formula	space group	system	theory	remark	result
orthorhombic Zn2MnPN4	Fmm2, No. 42	Sn incorporated on the P sublattice (SnP), 1 of 4 replaced	HSE06	doubtful	computed widest gap near the Fermi level 0.390 eV
rhombohedral silver indium selenide	R-3m, No. 166	(11-20) facet, slab thickness = 9.9 Å	PBEsol	-	surface energy 0.6 J/m2